First-principles data

Q: What does DD-RSH-CAM give for As on S's site in Ge4SeS3 in P-1 (an ordered alloy, on the 2i site with 3 Ge neighbours at a mean 2.44 Å)?
A: The shortest As–Se bond length, q = +1 is 2.49 Å, the arsenic displacement from the lattice site in the +1 charge state is 0.62 Å, the shortest As–Ge bond length, q = 0 is 2.50 Å, the arsenic displacement from the lattice site in the 0 charge state is 0.18 Å, the shortest As–Ge bond length, q = -1 is 2.53 Å and the arsenic displacement from the lattice site in the -1 charge state is 0.21 Å.

Q: What does LAK on r2SCAN geometries give for a Ga atom (neighbours O at 1.82, 1.83, 1.98, 2.01 and 2.22 Å; nearest metal Ga at 2.82 Å; 2.66 Å from the defect) at an O vacancy (charge +2; the missing O was bonded to 3 Ga; nearest metals Ga at 2.4 Å, Ga at 2.7 Å, Ga at 2.8 Å, Ga at 3.0 Å and Ga at 3.0 Å) in amorphous Ga2O3 (a-Ga2O3) (remark: such values missed their lab check; a learned potential made the glass)?
A: The ⁷¹Ga quadrupolar coupling constant C_Q is -34.8 MHz and the η_Q is 0.63.

Q: What does PBEsol on HSE06 geometries give for C on N's site next to Zr on Al's site in wurtzite AlN in P63mc (charge +1, spin 1/2, about C3v symmetry, nucleus: Al with 4 N at 1.88 to 1.96 Å, 7.04 Å from the atom with the most spin) (remark: the isotropic part lacks core polarization)?
A: The a_iso(²⁷Al) is 0.90 MHz and the b(²⁷Al) = (A_∥ − A_iso)/2 is 0.50 MHz.

Q: What does PBEsol ΔSCF on r2SCAN+rVV10 geometries give for an F atom (bonded to Ga of the surface; F-surface Ga 1.77 Å) of reacted NF3 (split into FN (on As and Ga) and 2 × F (on Ga)) on pristine GaAs (110) facet (coverage 0.74 × 10¹⁴ cm⁻²) (remark: not checked against measurements; other products may be lower)?
A: The F 1s core-electron binding energy shift (ΔCEBE) relative to F bound to N in an isolated NF3 molecule is -6.68 eV.

Task: estimate the r2SCAN-D4//ωB97X-D3(BJ) result for the gas-phase protolysis Pt(MeCp)(CH3)Cl2 + HCl → Pt(MeCp)Cl3 + CH4 (remark: the same calculation in ωB97M-V missed its lab check on activation energies).
Answer: 298 K enthalpy of the transition structure for elementary step 2 of 2 on the singlet PES relative to infinitely separated reactants 132.0 kJ/mol

Q: What does DD-PBE0 on HSE06 geometries give for a complex of W at the Hf position and an O-site vacancy in ordered Hf0.5Zr0.5O2 in #7 (polar orthorhombic phase, Hf and Zr in alternate (001) planes, charge -1, spin 1/2, on the O site with 1 Hf and 2 Zr at a mean 2.11 Å, about C1 symmetry, nucleus: Zr with 6 O at 2.02 to 2.27 Å, 3.1 Å from the atom with the most spin) (remark: this charge is never the stable one; the ground state is unsure)?
A: The spin-up minus spin-down electron count in the atom's Voronoi cell is 0.001 electrons.

Q: What does HSE06 on r2SCAN geometries give for an H atom (of a hydroxyl; nearest O at 1.002 and 1.68 Å; its O has Zn at 2.01 Å (which has 4 O), Zn at 2.05 Å (4 O), Zn at 2.16 Å (4 O)) at interstitial H (charge +1; as a hydroxyl; nearest metals Zn at 2.3 Å, Zn at 2.3 Å, Zn at 2.4 Å, Zn at 2.6 Å and Zn at 2.9 Å) in a-Ga-Zn-O (cation ratio Ga:Zn = 1:5) (remark: such values missed their lab check, which had only other elements; a learned potential made the glass)?
A: The C_Q (e²qQ/h) of ²H is 0.187 MHz and the η_Q is 0.01.

Task: estimate the r2SCAN meta-GGA result for a Zn atom (bonded to 4 O; to 5 O without the defect; 2.79 Å from the defect) at an O vacancy (charge +2; the missing O was bonded to 1 In and 2 Zn; nearest metals In at 2.2 Å, Zn at 2.7 Å, Zn at 2.8 Å, Zn at 2.8 Å and Zn at 3.0 Å) in a-InGaZnO (In:Ga:Zn = 5:1:6) (remark: such values missed their lab check; a learned potential made the glass; includes a lasting rearrangement of the glass; the sign means little, as η is near 1).
Answer: ⁶⁷Zn quadrupolar coupling constant C_Q -26.9 MHz and η_Q 0.92

Q: What does r2SCAN ΔSCF on r2SCAN+rVV10 geometries give for a surface Cu atom (bonded to O, and to I of the adsorbate; 0.6 Å below the adsorbate-free surface's top heavy atom; one of 2 alike) beside reacted SiH2I2 (split into H2ISi (on Cu and O) and I (on Cu)) on pristine Cu2O (111) facet (coverage 0.81 × 10¹⁴ cm⁻²) (remark: its lab check passed, but had no case like this; another termination may be more stable; the surface is metastable, as it has a lower form; includes a rearrangement of the slab; its calibration, in a metal, may not carry over; other products may be lower; less sure for a transition metal in a compound)?
A: The Cu 2p3/2 core-level binding energy (CLBE, from the surface's pre-adsorption vacuum level, aligned to one measured peak) is 937.81 eV.

Q: What does DFT (PBEsol) give for diffusion of Mg along the fcc Rh Σ5 (210)[001] symmetric tilt GB (remark: the same calculation in r2SCAN missed its lab check)?
A: The sum of migration energy along [001] and any defect formation energy is 2.42 eV, the sum of migration energy along [1-20] and any defect formation energy is 2.76 eV, the change in diffusion activation energy from bulk to boundary (direction of lowest activation energy) is -1.50 eV and the lowest grain-boundary diffusion activation energy relative to bulk, including the segregation energy is -2.03 eV.

Task: estimate the LAK on r2SCAN geometries result for MgZnO2, Pmc2₁ phase, with 12.5% of Mg replaced by Sb (2.6 × 10^21 cm^-3) (ordered alloy, periodic neutral dopants, undoped r2SCAN lattice, site symmetry m, no SOC) (remark: not checked against measurements; the host is distorted throughout the cell; another form is close in energy, and other methods may prefer it).
Answer: calculated mean energy of the minority-spin in-gap impurity band above the valence band maximum 0.79 eV, calculated lower edge of the minority-spin impurity band in the gap relative to the VBM 0.51 eV, calculated energy above E_v of the top of the minority-spin impurity band in the band gap 0.89 eV, minority-spin in-gap impurity band filling 100 %, Sb contribution to the minority-spin impurity band in the band gap 26 % and contribution from the neighbours of Sb to the impurity band in the band gap (minority spin) 56 %

Task: estimate the HSE06 hybrid DFT result for Ni on Ti's site in rutile TiO2 in P42/mnm (charge -2, spin 1, about D2h symmetry, nucleus: O with 2 Ti at 1.87 Å and 1 Ni at 2.04 Å, 2.04 Å from the atom with the most spin, mean of 2 alike).
Answer: l = 1 component of the spin population in the atom's PAW sphere 0.015 electrons

Task: estimate the binary-encounter-Bethe (BEB) theory on G0W0 levels//ωB97X-D3(BJ) result for gaseous Rh(C5Me5)(cod) (name: (1,5-cyclooctadiene)(pentamethylcyclopentadienyl)rhodium) (remark: not checked against measurements).
Answer: σ_max (total electron-impact ionization) 58.2 Å² and position of the maximum in the electron ionisation cross-section 70 eV

Task: estimate the HSE06 on r2SCAN+rVV10 geometries result for HfO2, tetragonal, S.G. P42/nmc, cation sites 3.12% La and 3.12% P (stress-free, Hf30LaPO64 SQS supercell, one configuration) (remark: not checked against measurements; the tetragonal cell is distorted, and is tetragonal only on average).
Answer: calculated VBM–CBM gap (counting any defect levels) 6.27 eV

Task: estimate the r2SCAN-D4/SMD//B3LYP-D4 result for rupture of the Si–O linkage of Si(OSiH3)3-OSiH3 (a molecular model of SiO2) on attack by HF together with HCl in water (3 additional explicit water molecules, 1 M preassociated etchant, associative pathway) (remark: this method missed its lab check).
Answer: reactant-complex free energy at 25 °C, referenced to the free reactants 36.3 kJ/mol, free energy of activation from the separated reactants to the first transition state at 25 °C (Si–F bond formation with 2 hydrogen transfers) 67.5 kJ/mol, ΔG(INT1, adduct) at 25 °C relative to separated reactants 67.7 kJ/mol, Gibbs energy ΔG of the 2nd intermediate (addition complex) relative to the infinitely separated reactants at 25 °C 57.7 kJ/mol, ΔG(TS3, Si–O cleavage) vs. separated reactants at 25 °C 59.4 kJ/mol and Gibbs energy ΔG of the post-reactive complex relative to the reactants at infinite separation (25 °C) 34.6 kJ/mol

Task: estimate the LAK on r2SCAN geometries result for an O atom (bonded to 2 In, 1 Ga and 1 Zn; 2.38 Å from the defect) at an O vacancy with one H 2.8 Å away (charge -1; as H on metal; the missing O was bonded to 3 In; the metals nearest to the vacant site are In at 1.6 Å, In at 1.8 Å, In at 2.3 Å, In at 3.2 Å and Ga at 3.6 Å) in amorphous In-Ga-Zn oxide (In:Ga:Zn = 3:1:1) (remark: such values missed their lab check; a learned potential made the glass; it may ionize in a larger cell; metals trap two of the electrons, and in HSE06 such forms are almost never as stable as charge +1).
Answer: ¹⁷O quadrupolar coupling constant C_Q -2.41 MHz